Simulation summary

When Rh(CH₂CHCH₂)₃(a) → Rh(CH₂CHCH₂)₂(CH₂CHCH)(a) + H(a) on the Rh(111) surface with a preadsorbed hydrogen density of 5.1 atoms/nm² (1.57 nm² cell) is calculated with rev-vdW-DF2 (remark: this method missed its lab check on clean surfaces' barriers; the barrier may be far too high, as the path may not begin at the reactant's lowest pose; the barrier may be too low, as DFT didn't follow the whole path), the intrinsic activation energy of the surface step, from the adsorbed reactant is 1.05 eV.
We ran rev-vdW-DF2 on the surface reaction IrCl(CO)₃_ads → Ir(CO)₃_ads + Cl_ads on Ir(111) with 7.8 × 10¹⁴ cm⁻² of preadsorbed Si (1.03 nm² cell) (remark: this method missed its lab check on clean surfaces' barriers; a bond is so stretched that an adsorbate may be little more than its pieces; it may split as it lands; the surface itself rearranges) and found that its intrinsic activation energy of the surface step, from the adsorbed reactant is 0.01 eV.